Calculated properties

Task: estimate the r²SCAN result for a (101) slab of Zr-Nb-Cu compound Zr3NbCu2 [P4/mmm, tetragonal] (t_film = 9.3 Å).
Answer: electron work function 3.63 eV

Q: What does HSE give for a (11-20) slab of Sr-Ir-Ni-Zn compound SrIrNiZn [R3m, rhombohedral] (t_film = 8.4 Å)?
A: The electron work function is 3.64 eV.

Task: estimate the HSE result for a (010) slab of Sr-Cu-Al compound Sr4Cu2Al3 [C2/m, monoclinic] (t_film = 4.0 Å).
Answer: electron work function 2.39 eV

Task: estimate the HSE12s result for a (001) slab of Sc-Au-Ga compound Sc3Au2Ga4 [C2/m, monoclinic] (t_film = 7.3 Å).
Answer: electron work function 4.24 eV

Q: What does LDA give for a (10-10) slab of delafossite YCuO2 [R-3m, rhombohedral] (t_film = 4.1 Å)?
A: The electron work function is 4.83 eV.

Task: estimate the GGA-PBEsol result for a (11-20) slab of SrZrPI [R3m, rhombohedral] (t_film = 4.0 Å).
Answer: electron work function 2.76 eV

Task: estimate the LDA result for a (110) slab of scandium bismuth selenide ScBiSe [P4/nmm, tetragonal] (t_film = 5.4 Å).
Answer: electron work function 3.71 eV

Task: estimate the r²SCAN result for a (10-10) slab of Pd-Au-Cu-Sn compound Pd2Au3CuSn6 [P-3m1, trigonal] (t_film = 7.2 Å).
Answer: electron work function 4.28 eV